Calculated properties

Q: What does LAK on r2SCAN geometries give for an O atom (bonded to 2 In and 1 Ga at 1.83 to 2.20 Å) in amorphous In-Ga-Zn oxide (In:Ga:Zn = 3:1:1) (defect-free, quenched sample 7) (remark: such values missed their lab check; a learned potential made the glass)?
A: The C_Q(¹⁷O) is 4.96 MHz.

Q: What does r2SCAN with semicore states give for an O atom (bonded to 4 In at 2.06 to 2.34 Å) in amorphous ternary oxide containing indium and zinc in a mole ratio of 2 to 1 (defect-free, quenched sample 7) (remark: such values missed their lab check; a learned potential made the glass; the sign means little, as η is near 1)?
A: The C_Q(¹⁷O) is -2.18 MHz.

Task: estimate the r2SCAN with semicore states result for an O atom (bonded to 1 In, 1 Ga and 2 Zn at 1.86 to 2.21 Å) in a-InGaZnO (In:Ga:Zn = 1:3:6) (defect-free, quenched sample 6) (remark: such values missed their lab check; a learned potential made the glass).
Answer: C_Q(¹⁷O) 1.52 MHz

Q: What does LAK on r2SCAN geometries give for an O atom (bonded to 1 In and 3 Zn; 3.14 Å from the defect) at an O vacancy (charge +2; the missing O was bonded to 2 In and 2 Zn; nearest metals Zn at 2.4 Å, In at 2.5 Å, Zn at 2.7 Å, In at 2.8 Å and Zn at 2.9 Å) in amorphous ternary oxide containing indium and zinc in a mole ratio of 1 to 1 (remark: such values missed their lab check; a learned potential made the glass)?
A: The C_Q(¹⁷O) is -2.47 MHz.